DFT results

HSE06@PBE gives MgO (magnesium monoxide) in Fm3̄m (+3% axial strain in the [111] direction) a computed energy gap of 6.2 eV. Experiment gives unstrained MgO (magnesia, Fm-3m) a band gap of 7.8 eV.